Simulation summary

[HSE06 (relaxed in HSE06)] defect of charge +2 consisting of holes self-trapped as a peroxide in amorphous InGaZnO4 obtained by cooling at 270 kelvin per picosecond, arithmetic mean over sites at the VB maximum (remark: a learned potential made the glass; not checked against measurements, and a related check on crystals missed; the sites that gave a value needn't be typical): transition level ε(2+/1+) measured down from the CBM = 1.66 eV, transition level ε(2+/1+) measured from the VBM = 0.92 eV
[HSE06 (relaxed in HSE06)] substitutional F on the O site in amorphous In-Zn-O (In:Zn = 1:5), at an O position whose bonds to Zn were 1.94, 1.94, 2.03 and 2.14 Å long before the defect was created (remark: a learned potential made the glass; not checked against measurements; one site in one model): transition level ε(1+/1-) measured down from the CBM = -0.77 eV
[HSE06 hybrid DFT] N occupying the oxygen site in amorphous 1:2:1 In-Ga-Zn oxide, O site with bonds of 1.88 Å to Ga, 2.03 and 2.12 Å to Zn and 2.32 Å to In before substitution (remark: a learned potential made the glass; not checked against measurements, and a related check on crystals missed; the RPA puts such levels lower in energy; one site in one model): transition level ε(1+/1-) measured down from the CBM = 1.41 eV
[HSE06 hybrid DFT] N occupying the oxygen site in amorphous 3:1:1 In-Ga-Zn oxide, O site originally coordinated by Zn (1.92 Å) and two In (2.06 and 2.08 Å) (remark: a learned potential made the glass; not checked against measurements, and a related check on crystals missed; the RPA puts such levels lower in energy; one site in one model): transition level ε(1+/1-) measured down from the CBM = 0.65 eV